a (001)-oriented HfTa2Ge2Si4 surface [C222] (film 6.7 angstroms in thickness) was studied in optB86b-vdW, where its WF equals 4.4 eV. a (010)-oriented MnP-type PdGe surface (film 3.6 angstroms in thickness) was studied in revPBE, where its WF equals 4.6 eV.